{"compound": "MoTaZr2C4", "space_group": "C2/m", "system": "-3% biaxial strain in the (100) plane", "method": "DFT-r2SCAN", "maximum distance from C to its first-shell neighbors [Å]": 2.294, "strain along the (100) plane normal [%]": 1.911}
{"compound": "GeSn2C2", "space_group": "Imm2", "system": "at 1 GPa", "method": "rev-vdW-DF2", "maximum distance from C to its first-shell neighbors [Å]": 1.886, "ΔV/V [%]": -1.646}
{"compound": "Ti3Nb2C2N3", "space_group": "Imm2", "method": "DFT-r2SCAN", "maximum distance from C to its first-shell neighbors [Å]": 2.184}
{"compound": "Si2C3", "space_group": "Imma", "system": "at 3 GPa", "method": "DFT-PBEsol", "maximum distance from C to its first-shell neighbors [Å]": 1.723, "ΔV/V [%]": -1.353}
{"compound": "NbTi5C3N3", "space_group": "Cm", "system": "-0.8% uniaxial strain along [100]", "method": "DFT-r2SCAN", "maximum distance from C to its first-shell neighbors [Å]": 2.175, "average Poisson strain [%]": 0.181}
{"compound": "Co2C", "space_group": "Pnnm", "method": "DFT-r2SCAN", "maximum distance from C to its first-shell neighbors [Å]": 1.888}
{"compound": "ZrHfCN", "space_group": "Pm", "system": "+2% uniaxial strain along [010]", "method": "DFT-PBEsol", "maximum distance from C to its first-shell neighbors [Å]": 2.325, "average Poisson strain [%]": -0.420}
{"compound": "Si4C", "space_group": "Cm", "system": "+1% biaxial strain in the (0001) plane", "method": "DFT-r2SCAN", "maximum distance from C to its first-shell neighbors [Å]": 2.135}
{"compound": "SiC", "space_group": "Pmma", "system": "at 4 GPa", "method": "DFT-r2SCAN", "maximum distance from C to its first-shell neighbors [Å]": 1.563, "ΔV/V [%]": -1.970}
{"compound": "TaSi3C2Ge2", "space_group": "Pm", "system": "+0.8% uniaxial strain along [100]", "method": "DFT-PBE", "maximum distance from C to its first-shell neighbors [Å]": 1.891}
{"compound": "NbTaC2", "space_group": "Cm", "system": "-0.5% uniaxial strain along [001]", "method": "DFT-PBEsol", "maximum distance from C to its first-shell neighbors [Å]": 2.236, "average Poisson strain [%]": 0.127}
{"compound": "Ta3WVC5", "space_group": "Imm2", "system": "-1% biaxial strain in the (001) plane", "method": "DFT-PBEsol", "maximum distance from C to its first-shell neighbors [Å]": 2.220, "strain along the (001) plane normal [%]": 0.726}
{"compound": "WMoTi2CN", "space_group": "Imm2", "method": "DFT-PBE", "maximum distance from C to its first-shell neighbors [Å]": 2.139}
{"compound": "Hf4CN2", "space_group": "Cmme", "system": "+0.8% biaxial strain in the (001) plane", "method": "DFT-PBEsol", "maximum distance from C to its first-shell neighbors [Å]": 2.292, "strain along the (001) plane normal [%]": -0.661}
{"compound": "ThCN", "space_group": "C2/m", "system": "-1% biaxial strain in the (100) plane", "method": "DFT-r2SCAN", "maximum distance from C to its first-shell neighbors [Å]": 1.252, "strain along the (100) plane normal [%]": 0.694}
{"compound": "CaCO3", "space_group": "Pnma", "system": "+0.8% biaxial strain in the (001) plane", "method": "DFT-r2SCAN", "maximum distance from C to its first-shell neighbors [Å]": 1.296, "strain along the (001) plane normal [%]": -1.232}
{"compound": "Ta2W3CN4", "space_group": "Amm2", "system": "+0.5% uniaxial strain along [001]", "method": "DFT-PBEsol", "maximum distance from C to its first-shell neighbors [Å]": 2.228, "average Poisson strain [%]": -0.105}
{"compound": "Ti4Mo4C5", "space_group": "Cm", "system": "+1% biaxial strain in the (010) plane", "method": "DFT-PBE", "maximum distance from C to its first-shell neighbors [Å]": 2.183, "strain along the (010) plane normal [%]": -0.632}
{"compound": "NbTa6C7", "space_group": "Immm", "system": "-1% biaxial strain in the (001) plane", "method": "DFT-r2SCAN", "maximum distance from C to its first-shell neighbors [Å]": 2.244, "strain along the (001) plane normal [%]": 0.593}
{"compound": "NbTiZr2C2Si2", "space_group": "Pmm2", "system": "-0.8% biaxial strain in the (010) plane", "method": "DFT-r2SCAN", "maximum distance from C to its first-shell neighbors [Å]": 2.407, "strain along the (010) plane normal [%]": 0.327}
{"compound": "NbW3C2N2", "space_group": "Pmm2", "system": "-1% biaxial strain in the (001) plane", "method": "DFT-r2SCAN", "maximum distance from C to its first-shell neighbors [Å]": 2.228, "strain along the (001) plane normal [%]": 0.555}
{"compound": "TiHfC2", "space_group": "Pmmn", "system": "+2.25% biaxial strain in the (010) plane", "method": "DFT-PBE", "maximum distance from C to its first-shell neighbors [Å]": 2.364, "strain along the (010) plane normal [%]": -0.982}
{"compound": "GeTiCSn", "space_group": "Pmm2", "system": "-1% biaxial strain in the (001) plane", "method": "DFT-PBE", "maximum distance from C to its first-shell neighbors [Å]": 2.163, "strain along the (001) plane normal [%]": 0.899}
{"compound": "RuSc3C4", "space_group": "Immm", "system": "-2% biaxial strain in the (001) plane", "method": "DFT-PBEsol", "maximum distance from C to its first-shell neighbors [Å]": 1.418, "strain along the (001) plane normal [%]": 1.192}